crystal  symmetry  system  measured  theory  remark  calculated bandgap [eV]
rutile hafnium(IV) oxide  -  (001) surface plane, 8.1 Å film  bulk HfO2 (amorphous): band gap = 5.7 eV (electron energy loss spectroscopy)  DFT-PBE  doubtful  3.1
InBNP  R3m  (11$\bar{2}$0) surface plane, 10.2 Å film  -  DFT-HSE06  -  1.0